crystal  space group  case  measured  theory  remark  result
Co1 Ni3 Si8  C2/m, No. 12  neutral Si vacancy defect (v_Si) (site 2 of 4), 36-atom cell, from the pure elements  -  DFT (PBE)  -  formation enthalpy 0.99 eV
Cd4 Hg1 Te6 Zn1  Pm, No. 6  -  -  DFT (r2SCAN)  -  harmonic average of the effective mass of holes over crystal directions 0.173 m₀; energy of mixing ΔE_mix (reference states: Cd₂HgTe₃ and Cd₂ZnTe₃, both in space group Pm) 2.423 meV per atom
brookite (TiO₂)  -  (010) surface, 4.6 Å film  TiO2 (brookite, Pbca): mean surface energy 1 J/m² (calorimetry)  DFT (r2SCAN)  doubtful: it includes the strain energy of another functional's geometry  surface formation energy 0.97 J/m^2
Bi1 Cl1 Nb1  P3m1, No. 156  -  -  DFT-LDA  -  mean atomic volume 22.3 Å³/atom